Calculated properties

* Ba2TiNbO6 [#225], neutral niobium vacancy, 40-atom cell, from the pure elements: hybrid DFT (HSE06) (remark: doubtful: it includes the strain energy of another functional's geometry) formation energy 5.95 eV
* delafossite AgInO2(10-10) surface [#166], 5.7 Å film: DFT (PBEsol) work function 5.61 eV
* Sn4GeTe5(100) surface [#79], 14.7 Å film: DFT (PBEsol) ionization potential 4.32 eV
* In5Cl3I2 [#12]: DFT (r2SCAN) volume 36.2 Å³ per atom
* Sc6Zn2Cd3Si [#38]: r2SCAN+D3(BJ) volume 19.6 Å³ per atom
* LaSc2NO2(11-20) surface [#164], 9.7 Å film: DFT (PBEsol) work function 2.54 eV
* TiTaWMo [#216], neutral molybdenum vacancy, 32-atom cell: HISS density of states within about 0.4 eV of the Fermi level 0.984 states/eV per atom
* fluorite-type PtSn2, lutetium at the platinum position, 1 in 8: vdW-DF-cx density of states within about 0.4 eV of the Fermi level 0.388 states/eV per atom
* Ba2Au3Zn4Al [P-4m2]: optB88-vdW density of states within about 0.4 eV of the Fermi level 0.494 states/eV per atom
* Mo3S2Se4 [#8], 2D sheet, 2 layers: rVV10 (remark: doubtful) electron affinity 3.98 eV
* SrCa3Ge2(110) surface [#26], 8.5 Å film: HSEsol+SOC computed band gap 0.41 eV
* gupeiite (Fe3Si), copper at the silicon position, 12.5% Cu: PBEsol+DMFT largest lasting moment of a d shell in the paramagnet 2.292 μB, largest instantaneous moment of a d shell 2.576 μB
* L12 TiCo3: DFT (PBEsol) density of states within about 0.2 eV of the Fermi level 1.396 states/eV per atom, mean Fermi velocity 2.264 10⁵ m/s, spin polarisation near the Fermi level -34.69 %, largest spin moment on one atom 0.892 μB
* Cs2Ga2P2O [#12]: DFT (PBEsol) transverse speed of sound in a polycrystal 2.206 km/s, elastic Debye temperature 251.0 K
* Ag2CdP2S6, neutral phosphorus antisite on the sulfur site in a sheet, 33-atom cell: r2SCAN+D4 (remark: doubtful) electron affinity 5.46 eV
* LiAlSiGeO6 [#3]: DFT (PBEsol) density 2.741 g/cm³, mean distance to the nearest neighbour 1.704 Å, lattice constant a 5.330 Å, lattice constant b 5.617 Å, lattice constant c 5.374 Å, β of the conventional cell 119.7 °